Q: What does LAK on r2SCAN geometries give for the metal atom (of those within 4 Å) whose 1s level changes most at an O vacancy (charge +2) in a-In–Ga–Zn–O with cation ratio In:Ga:Zn = 3:2:1 (remark: such values missed their lab check; a learned potential made the glass; some sites include a lasting rearrangement of the glass)?
A: The average magnitude of C_Q(⁷¹Ga) over 9 such Ga sites is 23.9 MHz, the smallest magnitude of the ⁷¹Ga quadrupole coupling constant C_Q over 9 sites where the metal is Ga is 9.4 MHz, the ⁷¹Ga nuclear quadrupole coupling constant C_Q (largest absolute value, 9 sites with Ga in that position) is 38.3 MHz and the 1σ scatter in the magnitude of C_Q(⁷¹Ga) over 9 sites occupied by Ga is 9.6 MHz.